Zr2PTe (R3m), (01-18) surface by r2SCAN -> γ_surf 0.9 J/m2